r2SCAN run on ZrCoSi (Pnma) finished: maximum distance from Co to its first-shell neighbors = 2.495 Å
r2SCAN run on PdCo3SiGe3 (Cm), -0.8% biaxial strain in the (100) plane finished: maximum distance from Co to its first-shell neighbors = 2.798 Å, strain perpendicular to the (100) plane = 0.952 %